Calculated properties

r²SCAN+rVV10 run on bare (001) surface of C54-TiSi2, Zn atom (bonded to 2 C, and to 2 Si and 2 Ti of the surface) of intact adsorbed ZnMe2, coverage 0.64 per nm² (remark: the thin slab distorts; the surface is metastable, as it has a lower form) finished: Zn-C bond distance = 2.03 Å, bond length between adsorbate Zn and surface Si = 2.43 Å, bond length between adsorbate Zn and surface Ti = 2.77 Å, z − z(top heavy atom of the adsorbate-free surface) = 1.7 Å